Computed values

Compound, Space group, System, Method, Result
RbBrF2, P63/mmc, ε_biax = -1% in the (0001) plane, PBEsol, strain energy per atom 0.387 meV atom⁻¹; mean in-plane stress (negative in compression) -0.183 GPa
Zn2GaPN4, I-4, +2% biaxial strain in the (001) plane, PBEsol+U, strain energy per atom 6.026 meV atom⁻¹; mean in-plane stress (negative in compression) 4.778 GPa
chalcopyrite ZnSnP2, I-42d, "+1.6% uniaxial strain along [001], other dimensions held", r2SCAN, "strain energy per atom 2.055 meV atom⁻¹; σ (uniaxial, tension positive) 1.803 GPa"
SnSi3, P-4m2, "ε = +3% along [100], all other strain components zero", PET-MAD-S 1.6 (machine-learned potential), "strain energy per atom 8.109 meV atom⁻¹; σ (uniaxial, tension positive) 3.688 GPa"
rhombohedral KNbO3, R3m, -1% biaxial strain in the (11-20) plane, PET-OMat-S (machine-learned potential), strain energy per atom 1.706 meV atom⁻¹; mean in-plane stress (negative in compression) -2.042 GPa
InGa4P3As2, R3m, uniaxial strain ε = +1% along [11-20], r2SCAN, "strain energy per atom 0.836 meV atom⁻¹; σ (uniaxial, tension positive) 1.193 GPa"
Ga4P2AsSb, P3m1, uniaxial strain ε = +2% along [1-100], PET-OMat-S (machine-learned potential), "strain energy per atom 2.581 meV atom⁻¹; σ (uniaxial, tension positive) 1.769 GPa"
Si3GeC6, Cm, ε_biax = -0.75% in the (100) plane, r2SCAN, strain energy per atom 1.798 meV atom⁻¹; mean in-plane stress (negative in compression) -3.823 GPa
PtMn, P4/mmm, +0.8% uniaxial strain along [001], r2SCAN, "strain energy per atom 0.348 meV atom⁻¹; σ (uniaxial, tension positive) 1.067 GPa"
HfSeH2, Pmn21, uniaxial strain ε = -2% along [100], PET-OMAD-S (machine-learned potential), "strain energy per atom 2.328 meV atom⁻¹; σ (uniaxial, tension positive) -3.457 GPa"
Mg2Hg2Se3Te, R3m, -2% biaxial strain in the (11-20) plane, MACE-MPA-0 (machine-learned potential), strain energy per atom 5.044 meV atom⁻¹; mean in-plane stress (negative in compression) -1.305 GPa
ScInN2, I41/amd, ε_biax = +0.75% in the (001) plane, PBEsol, strain energy per atom 1.150 meV atom⁻¹; mean in-plane stress (negative in compression) 2.240 GPa